At the r2SCAN level, Mo3WPt4 [Fmm2] shows a mean nearest-neighbour (NN) distance of tungsten for a coordination number of 12 of 2.781 Å.